| Crystal | Space group | Case | Theory | Remark | Volume per atom [Å³/atom] |
|---|---|---|---|---|---|
| AlBrI2 | No. 2 | at 4 GPa | rev-vdW-DF2 | - | 30.7 |
| SrAuAl2Ge | No. 107 | - | BEEF-vdW | - | 21.6 |
| nitrogen (N) | No. 4 | at 4 GPa | LDA | - | 13.0 |
| Ge4SiC | No. 156 | - | SG4 | - | 18.2 |
| FeRh2Ga3 | No. 123 | - | PET-OMat-S (machine-learned potential) | - | 13.3 |
| Pb2Cd2SnS5 | No. 107 | -0.5% biaxial strain in the (110) plane | PBEsol | - | 22.9 |
| IrSbP | No. 14 | +1.6% biaxial strain in the (001) plane | HSE06 | - | 18.8 |
| Fe13Co2 | No. 12 | - | EAM (force field) | - | 11.6 |
| LiCdInSe3 | Cm | +2% biaxial strain in the (010) plane | HSE06 | - | 27.9 |
| La2Y3LuO9 | No. 156 | +0.8% biaxial strain in the (10-10) plane | PBEsol | - | 14.1 |
| Hf5Zn4Al | No. 123 | - | WC | - | 17.6 |
| Cd3SeTe2 | No. 71 | - | CHGNet 0.3.0 (machine-learned potential) | doubtful: it relaxed to a cell whose proportions differ from the given one's by over 8% | 28.8 |